ωB97M-V//ωB97X-D3(BJ) run on the gas-phase dissociation Ru(C6H6)(C4H6)⁺ → Ru(C4H6) + C6H6⁺, ligand: butadiene (remark: not checked against measurements) finished: 0 K dissociation energy = 5.77 eV
ωB97M-V//ωB97X-D3(BJ) run on gas-phase dissociation tBuNHNH2⁺ → CH3C(CH2)(CH3)NHNH2⁺ (rearranged) + H, parent molecule: tert-butylhydrazine (remark: not checked against measurements) finished: 0 K dissociation energy = 1.76 eV
ωB97M-V//ωB97X-D3(BJ) run on the gas-phase dissociation CH3Br⁻ (in loosely held pieces) → CH3 + Br⁻ (remark: not checked against measurements) finished: 0 K dissociation energy = 0.13 eV
ωB97M-V//ωB97X-D3(BJ) run on gas-phase dissociation OEt⁺ (rearranged) → C2H5 + O⁺, parent molecule: ethoxyl radical (remark: not checked against measurements; unsure, as CCSD(T) disagrees) finished: 0 K dissociation energy = 11.54 eV
ωB97M-V//ωB97X-D3(BJ) run on BHBr⁺ → BH⁺ + Br (gas phase) (remark: not checked against measurements) finished: 0 K dissociation energy = 5.91 eV
ωB97M-V//ωB97X-D3(BJ) run on F⁻ + PtF4 dissociation channel of isolated PtF5⁻ (remark: not checked against measurements) finished: 0 K dissociation energy = 3.83 eV
ωB97M-V//ωB97X-D3(BJ) run on dissociation of ScF⁺ into Sc and F⁺ in the gas phase (remark: not checked against measurements) finished: 0 K dissociation energy = 17.08 eV
ωB97M-V//ωB97X-D3(BJ) run on O⁻ + WOS dissociation channel of isolated WO2S⁻ (remark: not checked against measurements; a ground state's spin is unsure; spin-contaminated) finished: 0 K dissociation energy = 8.52 eV
ωB97M-V//ωB97X-D3(BJ) run on Cl⁻ + NbCl3 dissociation channel of isolated NbCl4⁻ (remark: not checked against measurements) finished: 0 K dissociation energy = 3.16 eV
ωB97M-V//ωB97X-D3(BJ) run on gas-phase dissociation AlCl3(NMe3)⁻ (in loosely held pieces) → AlCl2(NMe3)⁻ + Cl (remark: not checked against measurements) finished: 0 K dissociation energy = 4.33 eV
ωB97M-V//ωB97X-D3(BJ) run on gas-phase dissociation MoCp(CO)2(NO)⁻ → Mo(CO)2(NO)⁻ + Cp (remark: not checked against measurements) finished: 0 K dissociation energy = 4.39 eV
ωB97M-V//ωB97X-D3(BJ) run on the gas-phase dissociation HfCl3(Me-amd)⁺ → HfCl2(Me-amd) + Cl⁺, Me-amd: N,N'-dimethylacetamidinato (remark: not checked against measurements) finished: 0 K dissociation energy = 9.93 eV